Simulation summary

Task: estimate the HSE06 hybrid DFT result for Ir2PtNi (I-4m2).
Answer: density of states N(E) averaged over approximately E_F ± 0.2 eV 0.847 states/eV per atom and Fermi-surface average of v_F 4.499 10⁵ m/s

Task: estimate the r2SCAN meta-GGA result for Al4 Ni1 (I4/m, no. 87) (-1.2% biaxial strain in the (001) plane).
Answer: density of states N(E) averaged over approximately E_F ± 0.2 eV 0.396 states/eV per atom, strain energy 2.712 meV atom⁻¹ and average in-plane stress (tensile positive) -2.710 GPa

Task: estimate the r2SCAN meta-GGA result for AuSn2Bi (R-3m).
Answer: density of states N(E) averaged over approximately E_F ± 0.2 eV 0.428 states/eV per atom, Fermi-surface average of v_F 10.05 10⁵ m/s and total-energy difference E − E_P21/m 44.42 meV atom⁻¹

Q: What does HSE12s give for Co2 Ga4 Ir1 Pd1 (R-3m, no. 166)?
A: The density of states N(E) averaged over approximately E_F ± 0.2 eV is 0.296 states/eV per atom, the spin polarization ratio near the Fermi energy is 6.72 % and the maximum local spin moment is 1.886 μ_B.

Task: estimate the rev-vdW-DF2 result for Au1 Cr3 (Cmmm, no. 65) (remark: not the ground state; doubtful).
Answer: density of states N(E) averaged over approximately E_F ± 0.2 eV 0.991 states/eV per atom and Fermi-surface average of v_F 3.254 10⁵ m/s

Q: What does r2SCAN meta-GGA give for BaRh3Pb2 (P6/mmm) (on the lattice of BaRh3Sn2)?
A: The density of states N(E) averaged over approximately E_F ± 0.2 eV is 0.330 states/eV per atom.

Q: What does DFT-LDA give for Co1 Hf4 Ru3 (Pmmm, no. 47)?
A: The density of states N(E) averaged over approximately E_F ± 0.2 eV is 0.579 states/eV per atom and the maximum local spin moment is 0.000 μ_B.

Task: estimate the DFT (PBEsol) result for Al1 In1 Mn2 (P4/mmm, no. 123).
Answer: density of states N(E) averaged over approximately E_F ± 0.2 eV 0.433 states/eV per atom, Fermi-surface average of v_F 4.308 10⁵ m/s, spin polarization ratio near the Fermi energy -26.08 %, shear modulus (VRH average) 74.45 GPa, isotropic Young's modulus in the Voigt–Reuss–Hill (VRH) scheme 187.3 GPa and C11 270.5 GPa

Q: What does optB86b-vdW give for Ba2NiAg3Si2 (P3m1) (on the lattice of Ba2NiCu3Si2)?
A: The density of states N(E) averaged over approximately E_F ± 0.2 eV is 0.457 states/eV per atom.

Task: estimate the DFT-LDA result for Heusler Co2FeIn.
Answer: density of states N(E) averaged over approximately E_F ± 0.2 eV 0.391 states/eV per atom, Fermi-surface average of v_F 4.926 10⁵ m/s, spin polarization ratio near the Fermi energy 9.02 %, shear modulus (VRH average) 68.44 GPa, isotropic Young's modulus in the Voigt–Reuss–Hill (VRH) scheme 184.7 GPa and C11 255.8 GPa

Task: estimate the DFT (PBEsol) result for Hf2 Rh3 Y2 (R-3m, no. 166).
Answer: density of states N(E) averaged over approximately E_F ± 0.2 eV 0.636 states/eV per atom

Task: estimate the TPSS result for Br3 Hg1 K1 (Pm-3m, no. 221).
Answer: density of states N(E) averaged over approximately E_F ± 0.2 eV 0.161 states/eV per atom

Task: estimate the DFT (PBEsol) result for NbCo2Si (Fm-3m).
Answer: density of states N(E) averaged over approximately E_F ± 0.2 eV 1.125 states/eV per atom, Fermi-surface average of v_F 1.841 10⁵ m/s, spin polarization ratio near the Fermi energy -61.08 % and maximum local spin moment 0.775 μ_B

Task: estimate the M11-L result for Al2 La6 N1 O1 (Fm-3m, no. 225) (-3% biaxial strain in the (110) plane, other dimensions held) (remark: doubtful).
Answer: density of states N(E) averaged over approximately E_F ± 0.2 eV 0.450 states/eV per atom

Q: What does r2SCAN meta-GGA give for Al4 Cu1 Ge2 Sc1 (R-3m, no. 166)?
A: The density of states N(E) averaged over approximately E_F ± 0.2 eV is 0.178 states/eV per atom.

Q: What does HSE06 hybrid DFT give for Bi3 Cu2 P1 Pb2 (C2, no. 5)?
A: The density of states N(E) averaged over approximately E_F ± 0.2 eV is 0.160 states/eV per atom.